Computed values

| Compound | Case | Method | Remark | Result |
|---|---|---|---|---|
| splitting of AlH(CH$_3$)I* into AlHI* and CH$_3$* on the Al$_3$Ta(110) surface with aluminum as the outermost layer | - | r2SCAN+rVV10//rev-vdW-DF2 | this method puts whole depositions too far uphill | energy of reaction with all species adsorbed separately 0.77 eV |
| Si(001)-(2×1):H with rebonded SB steps | reaction H* + H* → H2(g) (recombinative desorption) at the two atoms of the upper terrace's last dimer (Ge-H and Ge-H), surface supercell of 4.73 nm² | RPBE//r2SCAN+rVV10 | not checked against measurements | reaction energy ΔE$_r$ to the isolated products 1.00 eV; pre-desorption reaction energy (to adsorbed products) 1.01 eV; desorption energy E$_{des}$ (gaseous product) -0.01 eV |
| reaction Mo(N(CH3)2)4(NH)* → Mo(N(CH3)2)3(NH)* + N(CH3)2* on Mo/N-terminated β-Mo2N(001) | - | optB88-vdW//rev-vdW-DF2 | this method puts whole depositions too far uphill | energy of reaction with all species adsorbed separately -1.00 eV |
| the reaction NH* → H* + N* on Co(0001) | - | optB88-vdW//rev-vdW-DF2 | not checked against measurements | energy of reaction with all species adsorbed separately 0.10 eV |
| loss of one Cl atom from adsorbed AlCl$_2$ to the Mo(321) surface, leaving AlCl* and Cl* | - | rev-vdW-DF2 | this method puts whole depositions too far uphill | energy of reaction with all species adsorbed separately -0.83 eV |
| amorphous Si$_3$N$_4$ surface with 4.3 NH$_2$ nm⁻² and 4.3 NH nm⁻² | reaction N-H* + Ru(EtCp)2 → N-Ru(EtCp)* + EtCpH (Ru(EtCp)2 = bis(ethylcyclopentadienyl)ruthenium) at a full inhibitor layer of methanesulfonic acid (bound by MeSO3H + NH2* → CH3SO3* + NH3; 3.4 per nm²), less one molecule per cell,, supercell area of 1.16 nm² | r2SCAN+rVV10 | not checked against measurements; its edge-sharing tetrahedra may be unusually reactive; one patch of a glass that a learned potential made; the slab has a lower form | reaction energy to the adsorbed products, relative to the separated reactants 1.17 eV |
| Si(100)-(2×1), with one H on each dimer atom | reaction BuPO3H2 → O2P(OH)Bu* + H* (by O-H scission, opening one of the surface's Si-Si bonds; BuPO3H2 = butylphosphonic acid), 1.18 nm² cell | optB88-vdW//r2SCAN+rVV10 | not checked against measurements | reaction energy to the adsorbed products, relative to the separated reactants -1.34 eV |
| CH$_2$NH* → CH$_2$* + NH* on the N-terminated ε-TaN(10$\bar{1}$1) surface | - | optB88-vdW//rev-vdW-DF2 | not checked against measurements | energy of reaction with all species adsorbed separately -0.76 eV |
| reaction Ni(CH2CHCH2)(Cp)* + H* → Ni(Cp)* + CH3CHCH2* on Ni(111) | - | optB88-vdW//rev-vdW-DF2 | this method puts whole depositions too far uphill | energy of reaction with all species adsorbed separately -1.39 eV |
| bare (110) face of tungsten | reaction Hf(MeCp)2Me2 → Hf(MeCp)Me2* + MeCp* (Hf(MeCp)2Me2 = dimethylbis(methylcyclopentadienyl)hafnium), supercell area of 1.13 nm² | optB88-vdW//r2SCAN+rVV10 | not checked against measurements; other bonds change too | reaction energy to the adsorbed products, relative to the separated reactants -1.67 eV |
| reaction Cu(CF3C(O)CC(CF3)O)(vtms)* → Cu(vtms)* + CF3C(O)CC(CF3)O* on Al-terminated θ-CuAl2(001) | vtms: vinyltrimethylsilane, SiC5H12 | RPBE//rev-vdW-DF2 | this method puts whole depositions too far uphill | energy of reaction with all species adsorbed separately -0.81 eV |
| 4H-polytype SiC, (000$\bar{1}$) surface with bilayer steps, remaining dangling bonds terminated by H | reaction SiH2(g) → SiH2* (addition to dangling bonds; the Si atom bridges the two sites) at an atom of a step's edge and a top atom bonded to it (bare Si and bare C), surface supercell of 2.62 nm² | rev-vdW-DF2//r2SCAN+rVV10 | not checked against measurements; a structure isn't fully relaxed | energy of the product relative to the separated reactants -3.18 eV |
| bare Ru(0001) | reaction Hf(NMe2)4 → Hf(NMe2)3* + NMe2* (Hf(NMe2)4 = tetrakis(dimethylamido)hafnium) at a full inhibitor layer of iodoethane (bound by EtI → C2H4* + I* + ½ H2; 2.5 per nm²), 1.57 nm² cell | optB88-vdW//r2SCAN+rVV10 | not checked against measurements; the inhibitors move aside, over an unknown barrier | reaction energy to the adsorbed products, relative to the separated reactants 0.03 eV |
| a-WO$_3$ surface (4.1 OH nm⁻²) representing the native oxide of tungsten | reaction MoCl5 → MoCl4* + Cl* at a full inhibitor layer of (dimethylamino)trimethylsilane (bound by SiMe3(NMe2) + H* → SiC3H9* + C2H7N; 2.7 per nm²), less one molecule per cell,, supercell area of 1.46 nm² | optB88-vdW//r2SCAN+rVV10 | not checked against measurements; one patch of a glass that a learned potential made | reaction energy to the adsorbed products, relative to the separated reactants -1.04 eV |
| amorphous Al$_2$O$_3$ with 7.2 OH/nm² | reaction O-H* + AlMe3 → O-AlMe2* + CH4 (AlMe3 = trimethylaluminium) at a full inhibitor layer of acetic acid (bound by AcOH + OH* → C2H3O2* + H2O; 5.4 per nm²), less one molecule per cell,, supercell area of 1.11 nm² | HSE06-D3(BJ)//r2SCAN+rVV10 | not checked against measurements; one patch of a glass that a learned potential made; the reference layer relaxed to a lower form; the slab has a lower form | reaction energy to the adsorbed products, relative to the separated reactants -2.40 eV; overall reaction energy, separated reactants to separated products -2.27 eV |
| the reaction TiCpCl3* + SiI3* → TiCpCl2* + SiClI3* on Si-terminated TiSi(210) (axes b < c < a) | - | RPBE//rev-vdW-DF2 | this method puts whole depositions too far uphill; an adsorbate has partly split | energy of reaction with all species adsorbed separately -0.03 eV |